Computed values

AgMg2GaTe4 (I-4)
functional: DFT-HSE06
ΔE_f: -0.71 eV atom⁻¹